First-principles data

Formula & Symmetry & Functional & Absorption cross section per unit volume of a small sphere in water from 400 to 700 nm [μm²/μm³] & Absorption cross section per unit volume of a small sphere in water from 700 to 1350 nm [μm²/μm³] \\
\hline
Ni₂ZnSe₃ & #164 & r2SCAN & 17 & 4.9 \\